crystal & symmetry & functional & result \\
\hline
CsPbVO4 & P21/m & HSE06 & calculated direct band gap 5.00 eV; calculated band gap with SOC 4.64 eV; calculated lowest direct bandgap including spin-orbit interaction 4.75 eV \\
PbY2I2 & R-3m & HSE06 & calculated direct band gap 0.99 eV; calculated band gap with SOC 0.00 eV \\
MgNiI$_4$ & P2/m, No. 10 & HSE06 & calculated direct band gap 2.71 eV; calculated band gap with SOC 2.43 eV \\
Ti$_2$Se$_9$ & P$\bar{1}$, No. 2 & HSE06 & calculated direct band gap 1.45 eV; calculated band gap with SOC 1.39 eV \\
LiBiMgO$_4$ & Imma, No. 74 & r²SCAN & calculated direct band gap 1.80 eV; calculated band gap with SOC 1.80 eV \\
C$_{26}$H$_{34}$Cl$_4$NOPPd & P1, No. 1 & r²SCAN+rVV10 & calculated direct band gap 2.75 eV \\
Sr$_3$(PO$_4$)$_2$ & Cmce, No. 64 & r²SCAN & calculated direct band gap 5.35 eV \\
W$_2$O$_3$(PO$_4$)$_2$ & Pnnm, No. 58 & HSE06 & calculated direct band gap 3.92 eV; calculated band gap with SOC 3.84 eV; calculated lowest direct bandgap including spin-orbit interaction 3.90 eV \\
cubic perovskite CaCoH$_3$ & - & r²SCAN & calculated direct band gap 2.01 eV \\
Ni$_2$Fe$_3$Nb(PO$_4$)$_6$ & R3, No. 146 & r²SCAN+U & calculated direct band gap 2.91 eV \\
FrTlAs & P$\bar{1}$, No. 2 & HSE06 & calculated direct band gap 0.55 eV; calculated band gap with SOC 0.19 eV; calculated lowest direct bandgap including spin-orbit interaction 0.54 eV \\
Cs$_2$Co$_2$Mo$_3$O$_{12}$ & P2$_1$2$_1$2$_1$, No. 19 & HSE06 & calculated direct band gap 3.98 eV \\
PbC$_{12}$N$_4$H$_{10}$Br$_2$ & P$\bar{1}$, No. 2 & r²SCAN+rVV10 & calculated direct band gap 1.80 eV; calculated band gap with SOC 1.73 eV \\
BaMn(CO3)2 & R-3 & HSE06 & calculated direct band gap 5.15 eV \\
Ag$_2$SiF$_8$ & C2/m, No. 12 & HSE06 & calculated direct band gap 2.70 eV \\
SnTe$_2$ & Ibam, No. 72 & r²SCAN+rVV10 & calculated direct band gap 0.41 eV; calculated band gap with SOC 0.00 eV \\